DFT results

At the DFT-r2SCAN level, an O atom (bonded to 3 In; 3.86 Å from the defect) at an O vacancy with one H 4.1 Å away (charge -1; as H on metal; the missing O was bonded to 1 In and 2 Ga; the metals nearest to the vacant site are In at 1.6 Å, In at 1.6 Å, In at 2.9 Å, In at 3.2 Å and Ga at 3.5 Å) in amorphous indium gallium oxide with an atomic In:Ga ratio of 2:1 (remark: not checked against measurements; a learned potential made the glass; metals trap two of the electrons, and in HSE06 such forms are almost never as stable as charge +1; without the cell's charged background, about 0.2 eV higher per unit of positive charge; with the core hole its sign may differ) shows an initial-state oxygen 1s core-electron binding energy minus its mean value in the film without defects of -0.46 eV and an initial-state ΔBE(O 1s) vs. the same atom without the defect of -0.16 eV. At the DFT-r2SCAN level, an O atom (bonded to 2 Ga and 1 Zn; 3.07 Å from the defect) at an O vacancy holding two H (charge +2; as one H on metal and a hydroxyl; the missing O was bonded to 3 Ga and 1 Zn; nearest metals Ga at 1.8 Å, Ga at 2.0 Å, Ga at 2.4 Å, Zn at 2.7 Å and Ga at 3.5 Å) in a-InGaZnO (In:Ga:Zn = 1:4:1) (remark: not checked against measurements; a learned potential made the glass; without the cell's charged background, about 0.2 eV higher per unit of positive charge; with the core hole its sign may differ) shows an initial-state oxygen 1s core-electron binding energy minus its mean value in the film without defects of -0.35 eV and an initial-state ΔBE(O 1s) vs. the same atom without the defect of 0.04 eV.